RPBE on rescaled r2SCAN geometries gives a free-standing 0.66 nm thick (100) film of CoSi [P213] (12 atomic layers, both faces Co/Si-terminated and cut 0.87 Å above the next Co/Si layer, with 5.2 Cl atoms/nm² adsorbed in an ordered layer on the top face, 300 K, current along the less conductive in-plane <100> axis) (remark: not checked against measurements; a lower magnetic state may have been missed; functionals differ widely on its moments) a G_ball/W of 1.79 G₀/nm, a specific ballistic conductance Gb/A of 0.208 ×10¹⁵ S/m², a Sharvin conductance per unit area relative to the bulk value of 2.75, a conductivity relative to bulk at the same constant relaxation time of 1.96 and a majority-spin fraction of the ballistic conductance of 73 %.

RPBE on rescaled r2SCAN geometries gives a suspended (110)-oriented film, 2.9 nm in thickness, of Mo [Im-3m] (slab of 13 atomic layers, ordered F adlayer (7.1 atoms/nm²) on the top surface, 300 K, transport along [001]) (remark: not checked against measurements) a Sharvin conductance per width GSh/W at a Fermi-level offset of -0.2 eV of 38.4 G₀/nm, a Sharvin conductance per width GSh/W at a Fermi-level offset of -0.1 eV of 39.2 G₀/nm, a Sharvin conductance per width GSh/W at a Fermi-level offset of +0.1 eV of 40.1 G₀/nm and a Sharvin conductance per width GSh/W at a Fermi-level offset of +0.2 eV of 42.1 G₀/nm.

PBEsol on rescaled r2SCAN geometries predicts that a suspended (110)-oriented film, 1.32 nm in thickness, of Os2Al3 [I4/mmm] (6 atomic layers thick, [1-1-1] transport direction, T = 300 K) (remark: not checked against measurements) has a Sharvin conductance per width GSh/W at a Fermi-level offset of -0.2 eV of 8.28 G₀/nm, a Sharvin conductance per width GSh/W at a Fermi-level offset of -0.1 eV of 8.69 G₀/nm, a Sharvin conductance per width GSh/W at a Fermi-level offset of +0.1 eV of 5.68 G₀/nm and a Sharvin conductance per width GSh/W at a Fermi-level offset of +0.2 eV of 5.47 G₀/nm.

PBEsol on rescaled r2SCAN geometries gives a suspended (101)-oriented film, 1.13 nm in thickness, of W2N [I41/amd] (18-atomic-layer slab, W-terminated on both sides, each cut 0.94 Å above the next N/W layer, transport along [010] at 300 K) (remark: not checked against measurements; functionals differ widely on its moments) a Sharvin conductance per width GSh/W at a Fermi-level offset of -0.2 eV of 6.74 G₀/nm, a Sharvin conductance per width GSh/W at a Fermi-level offset of -0.1 eV of 6.08 G₀/nm, a Sharvin conductance per width GSh/W at a Fermi-level offset of +0.1 eV of 7.11 G₀/nm and a Sharvin conductance per width GSh/W at a Fermi-level offset of +0.2 eV of 6.02 G₀/nm.

PBEsol + non-self-consistent spin-orbit coupling on rescaled r2SCAN geometries gives a suspended (010)-oriented film, 2.43 nm in thickness, of HfSi2 [Cmcm] (16 atomic layers thick, terminated on each side by Si 2.10 Å above the next Hf plane before relaxation, current in the [100] direction at 300 K) (remark: not checked against measurements) a G_ball/W of 12.2 G₀/nm, a specific ballistic conductance Gb/A of 0.390 ×10¹⁵ S/m², a Sharvin conductance per unit area relative to the bulk value of 1.06 and a conductivity relative to bulk at the same constant relaxation time of 0.909.

RPBE on rescaled r2SCAN geometries gives a free-standing 1.1 nm thick (100) film of TaN [Fm-3m] (5 atomic layers, 300 K, current along [011]) (remark: not checked against measurements) a G_ball/W of 17.1 G₀/nm, a specific ballistic conductance Gb/A of 1.19 ×10¹⁵ S/m², a Sharvin conductance per unit area relative to the bulk value of 0.738 and a conductivity relative to bulk at the same constant relaxation time of 0.538.

PBEsol on rescaled r2SCAN geometries predicts that a suspended (110)-oriented film, 0.48 nm in thickness, of ZrSi2 [Cmcm] (8-layer slab, Si-terminated on both sides, outermost Si–Si interlayer spacing 0.37 Å before relaxation, transport along [001] at 300 K) (remark: not checked against measurements; partly reconstructed from the ideal cut) has a Sharvin conductance per width GSh/W at a Fermi-level offset of -0.2 eV of 2.71 G₀/nm, a Sharvin conductance per width GSh/W at a Fermi-level offset of -0.1 eV of 3.02 G₀/nm, a Sharvin conductance per width GSh/W at a Fermi-level offset of +0.1 eV of 3.44 G₀/nm and a Sharvin conductance per width GSh/W at a Fermi-level offset of +0.2 eV of 3.17 G₀/nm.

PBEsol + non-self-consistent spin-orbit coupling on rescaled r2SCAN geometries gives a suspended (110)-oriented film, 1.87 nm in thickness, of OsSi [Pm-3m] (9 atomic layers thick, [001] transport direction, T = 300 K) (remark: not checked against measurements) a G_ball/W of 14.3 G₀/nm, a specific ballistic conductance Gb/A of 0.592 ×10¹⁵ S/m², a Sharvin conductance per unit area relative to the bulk value of 1.67 and a conductivity relative to bulk at the same constant relaxation time of 1.01.

RPBE on rescaled r2SCAN geometries gives a suspended (100)-oriented film, 0.8 nm in thickness, of CuAl2 [I4/mcm] (8 atomic layers, Al termination on both faces, as-cut d12 = 1.09 Å to the subsurface Al layer, ordered Cl overlayer on the top face, coverage 3.5 atoms nm⁻², T = 300 K, I ∥ [010]) (remark: not checked against measurements) a Sharvin conductance per width GSh/W at a Fermi-level offset of -0.2 eV of 7.32 G₀/nm, a Sharvin conductance per width GSh/W at a Fermi-level offset of -0.1 eV of 7.61 G₀/nm, a Sharvin conductance per width GSh/W at a Fermi-level offset of +0.1 eV of 7.77 G₀/nm and a Sharvin conductance per width GSh/W at a Fermi-level offset of +0.2 eV of 7.52 G₀/nm.

PBEsol + non-self-consistent spin-orbit coupling on rescaled r2SCAN geometries predicts that a suspended (110)-oriented film, 1.06 nm in thickness, of AuAl2 [Fm-3m] (5 atomic layers thick, [1-10] transport direction, T = 300 K) (remark: not checked against measurements) has a G_ball/W of 8.33 G₀/nm, a specific ballistic conductance Gb/A of 0.608 ×10¹⁵ S/m², a Sharvin conductance per unit area relative to the bulk value of 0.914 and a conductivity relative to bulk at the same constant relaxation time of 0.688.

r²SCAN gives a suspended (0001)-oriented film, 0.7 nm in thickness, of Ti [P63/mmc] (3 atomic layers thick, [1-100] transport direction, T = 300 K) (remark: not checked against measurements; magnetic here, unlike the bulk, perhaps spuriously; functionals differ widely on its moments) a Sharvin conductance per width GSh/W at a Fermi-level offset of -0.2 eV of 7.99 G₀/nm, a Sharvin conductance per width GSh/W at a Fermi-level offset of -0.1 eV of 8.25 G₀/nm, a Sharvin conductance per width GSh/W at a Fermi-level offset of +0.1 eV of 6.91 G₀/nm and a Sharvin conductance per width GSh/W at a Fermi-level offset of +0.2 eV of 6.65 G₀/nm.

PBEsol on rescaled r2SCAN geometries gives a free-standing 0.63 nm thick (11-20) film of Pd2Al3 [P-3m1] (3 atomic layers, 300 K, current along [0001]) (remark: not checked against measurements) a G_ball/W of 6.09 G₀/nm, a specific ballistic conductance Gb/A of 0.747 ×10¹⁵ S/m², a Sharvin conductance per unit area relative to the bulk value of 1.62 and a conductivity relative to bulk at the same constant relaxation time of 1.39.